First-principles data

r2SCAN run on orthorhombic LiC (010) in Immm, orthorhombic, thickness t = 7.2 Å finished: CBM depth below vacuum = 3.40 eV
r2SCAN run on Sb₂Te₃, sheet finished: CBM depth below vacuum = 3.94 eV
rVV10 run on α-SnO in P4/nmm, tetragonal, sheet, 5-layer finished: CBM depth below vacuum = 4.17 eV; vs expt.: SnO (P4/nmm): electron affinity = 3.8 eV (printed film about 4 nm thick, UPS)
LDA run on orthorhombic PbBr₂ in Pnma, orthorhombic, sheet, number of layers: 1 finished: CBM depth below vacuum = 4.60 eV